BaLiCuSi (R3m) was studied in PBEsol, where its formation energy equals -0.3 eV/atom.